DFT results

We ran LC-ωPBE on HfZr<sub>2</sub>S<sub>5</sub>Te (P1) and found that its calculated bandgap energy is 5.90 eV. We ran HSE06 hybrid DFT on diplatinum silicide (I4/mmm) (+1.2% equibiaxial strain in (100)) and found that its calculated bandgap energy is 0.00 eV. We ran MACE-MPA-0 (machine-learned potential) on Al8As3Sb5 (R3m) (R3m order with 12% unlike pairs) and found that its average volume per atom is 27.3 Å³/atom. We ran DFT (PBEsol) on Cu2SnTe3 (Imm2) (at 3 GPa) and found that its average volume per atom is 26.6 Å³/atom. When FeCoGa (P6<sub>3</sub>/mmc) is calculated with DFT (PBEsol), the magnetic moment is 1.05 Bohr magnetons per atom. When Zr4NbCN4 (R3m) is calculated with r2SCAN meta-GGA (remark: doubtful: the k-mesh, or the interpolation on it, may be too coarse), the mean density of states in a window of roughly ±0.2 eV centred on E<sub>F</sub> is 0.317 states/eV per atom. When UCr4C4 (I4/m) is calculated with DFT (PBEsol), the mean density of states in a window of roughly ±0.2 eV centred on E<sub>F</sub> is 0.981 states/eV per atom, the VRH shear modulus G is 133.6 GPa, the Young's modulus (Voigt–Reuss–Hill average) is 340.0 GPa, the single-crystal elastic constant C11 is 444.2 GPa, the single-crystal elastic constant C12 is 170.8 GPa and the single-crystal elastic constant C13 is 158.5 GPa. We ran TASK on Al<sub>2</sub>WO<sub>6</sub> (P-31m) and found that its calculated bandgap energy is 3.31 eV. When Ti<sub>2</sub>NbSn (P4<sub>2</sub>/mmc) is calculated with HSE06 hybrid DFT (remark: doubtful: it includes the strain energy of another functional's geometry), the E<sub>form</sub> is -0.31 eV per atom. We ran PET-OMat-S (machine-learned potential) on Hf3ZrPd4Ge4 (Cm) (-1% uniaxial strain along [100]) and found that its E<sub>strain</sub> is 0.753 meV atom⁻¹ and its uniaxial stress σ (positive in tension) is -1.316 GPa. When IrPt<sub>2</sub>PdSi<sub>4</sub> (Pm) (-1.6% uniaxial strain parallel to [001]) is calculated with PET-OMAD-S (machine-learned potential), the E<sub>strain</sub> is 2.184 meV atom⁻¹ and the uniaxial stress σ (positive in tension) is -2.932 GPa. When Ag<sub>3</sub>Sn<sub>5</sub> (Pmmm) is calculated with PET-MAD-S 1.6 (machine-learned potential), the lowest optical-branch frequency at the BZ center (negative for an imaginary mode) is -36.09 cm^-1. We ran DFT-LDA on Ba<sub>2</sub>ZnHgO<sub>4</sub> (P2/m) and found that its effective mass of electrons is 0.61 m_0. We ran mBEEF on Sc<sub>4</sub>CoPt<sub>2</sub>Pd (R-3m) and found that its average volume per atom is 17.1 Å³/atom. We ran optB86b-vdW on C<sub>8</sub>H<sub>6</sub>O<sub>4</sub>S<sub>2</sub>W (P-1) and found that its effective mass of electrons is 3.25 m_0. When Nb<sub>2</sub>Ni<sub>2</sub>Zn<sub>3</sub> (C2/m) (-2% uniaxial strain parallel to [010]) is calculated with SevenNet-l3i5 (machine-learned potential), the average volume per atom is 14.4 Å³/atom.